- monoclinic Mg2Nb2O7 (C2/m): DFT-r2SCAN formation enthalpy -2.93 eV/atom
- cubic AgSbSn (F-43m): DFT-PBEsol formation enthalpy 0.03 eV/atom
- trigonal CN5Ti2V4 (P3m1): PET-OMat-S (machine-learned potential) formation enthalpy -1.11 eV/atom
- cubic strontium indate (SrIn2O4) (Fd-3m): r2SCAN+rVV10 formation enthalpy -2.23 eV/atom
- cubic Co4MoZr (F-43m): SevenNet-l3i5 (machine-learned potential) formation enthalpy -0.16 eV/atom
- tetragonal Al3LaSi (I4mm): OFR2 formation enthalpy -0.40 eV/atom
- rhombohedral ordered In0.6Al0.4P0.6As0.4 (R3m): DFT-PBEsol formation enthalpy -0.30 eV/atom
- tetragonal BiCs2Mg2Sb (P4mm): DFT-HSE06 formation enthalpy -0.63 eV/atom
- orthorhombic OTe2Zn3 (Cmc21): r2SCAN-L (remark: doubtful: it includes the strain energy of another functional's geometry) formation enthalpy -0.77 eV/atom
- tetragonal STiY (P4/nmm): TM formation enthalpy -1.32 eV/atom
- orthorhombic Bi5Ga5InP (Pmm2): DFT-HSE06 (remark: doubtful: it includes the strain energy of another functional's geometry) formation enthalpy -0.05 eV/atom
- hexagonal C4NbW3 (P-6m2): mBEEF (remark: doubtful: it includes the strain energy of another functional's geometry) formation enthalpy -0.11 eV/atom
- PdNi2AgCu2 (Cmmm): DFT-HSE06 (remark: doubtful) formation enthalpy 0.20 eV/atom
- rhombohedral AuBa2 (R-3m): LAK (remark: doubtful: it includes the strain energy of another functional's geometry) formation enthalpy -0.62 eV/atom
- monoclinic GaP2SrTl (C2/m): PET-MAD-S 1.6 (machine-learned potential) formation enthalpy -0.66 eV/atom
- ZrTiRu2N4 (Pmmm): SevenNet-l3i5 (machine-learned potential) formation enthalpy -0.48 eV/atom
- trigonal ordered Sn3.5Ge1.5Pb (P3m1): DFT-PBEsol formation enthalpy 0.10 eV/atom
- monoclinic C4Ca3Co (C2/m): DFT-HSE06 formation enthalpy -0.01 eV/atom
- trigonal Nb2Ru (P-3m1): DFT (LDA) (remark: doubtful: it includes the strain energy of another functional's geometry) formation enthalpy -0.20 eV/atom
- rhombohedral C4MoTi6V (R3m): DFT-HSE06 formation enthalpy -0.66 eV/atom
- tetragonal Br5ClPtTl2 (I4mm): DFT (LDA) (remark: doubtful: it includes the strain energy of another functional's geometry) formation enthalpy -0.83 eV/atom
- Mg3CdO4 (R-3m): DFT-r2SCAN formation enthalpy -2.55 eV/atom
- orthorhombic AsMg2O6Sb (Cmcm): DFT-r2SCAN formation enthalpy -2.09 eV/atom
- tetragonal O2SbY2 (I4/mmm): DFT-HSE06 formation enthalpy -2.87 eV/atom
- hexagonal AgAl3Ge2Y3 (P-62m): DFT-r2SCAN formation enthalpy -0.69 eV/atom
- monoclinic Cu5Ni (P2/m): PET-OMat-S (machine-learned potential) formation enthalpy 0.00 eV/atom
- orthorhombic barium peroxide (BaO2) (Immm): DFT (LDA) formation enthalpy -2.24 eV/atom; vs measured: BaO2 (I4/mmm): formation enthalpy -151.89 kcal/mol, or -2.1955 eV/atom (298 K)
- monoclinic BrI2InPb (Cm): BLYP formation enthalpy -0.99 eV/atom
- orthorhombic Co2Cu2LaNi (Cccm): PET-OMat-S (machine-learned potential) formation enthalpy -0.10 eV/atom
- orthorhombic AlGa2NP2 (Imm2): PBEsol+D3(BJ) (remark: doubtful: it includes the strain energy of another functional's geometry) formation enthalpy -0.50 eV/atom
- tetragonal CoCu2IrNi4 (I4/mmm): PET-OMat-S (machine-learned potential) formation enthalpy 0.02 eV/atom
- Ti4ZnAlN2 (P-6m2): rVV10 formation enthalpy -1.12 eV/atom